When the B_Si defect in 4H-silicon carbide (4H polytype, hexagonal (h) Si site, charge -1, no free-carrier scattering, 1e20 defects/cm³, averaged over directions) is calculated with r²SCAN + T-matrix and Boltzmann transport (remark: this method missed its lab check on dopants that give free carriers; the defect's scattering is probably a little low), the thermal conductivity (lattice part, 200 K) is 737 W/mK, the thermal conductivity (lattice part, 400 K) is 237 W/mK and the thermal conductivity (lattice part, 600 K) is 142 W/mK.